compound, space group, case, method, remark, result
clean (110) surface of tantalum, -, "F atom (in F3Si; bonded to Si) of reacted SiF4 (split into F3Si (on Ta) and F (on Ta)), coverage 0.81 per nm²", RPBE ΔSCF on r²SCAN+rVV10 geometries, "its lab check passed, but had no case like this; other products may be lower", "F 1s binding energy (referenced to the Fermi level, calibrated to one measured line) 685.87 eV"
amorphous In-Zn oxide (In:Zn = 1:3), -, "O atom (neighbours Zn at 1.94 Å (which has 3 O), Zn at 2.01 Å (4 O), Zn at 2.02 Å (4 O), Zn at 2.15 Å (4 O); 1.52 Å from the defect) at an O vacancy (charge +2; the missing O was bonded to 4 Zn; nearest metals Zn at 1.8 Å, Zn at 1.9 Å, Zn at 2.0 Å, Zn at 2.1 Å and Zn at 3.0 Å)", r²SCAN with half a core hole, such values missed their lab check; a learned potential made the glass, shift in the O K-edge absorption threshold with respect to the same atom without the defect -0.17 eV; shift of the intensity-weighted mean energy of the O K-edge absorption vs. the same atom with the defect absent -0.37 eV
TiB2, P6/mmm, "interstitial N, most stable site, N next to 2 B, host B displaced off the lattice sites", r²SCAN, -, minimum N-B distance 1.34 Å; off-centre distance of nitrogen from the closest ideal boron site (vacated) 0.87 Å
Si(100)-(2×1) with one OH and one H on each dimer (OH all on the same side of the row) and adsorbed CF, -, "coverage 0.85 per nm², reacted: its C on 2 Si, inserted into a surface bond, and in the surface 1 Si-Si bond opened", rev-vdW-DF2//r²SCAN+rVV10, "not checked against measurements; the surface is metastable, as it has a lower form; other products may be lower", energy change on reactive adsorption of the gas-phase molecule (negative if exothermic) -3.49 eV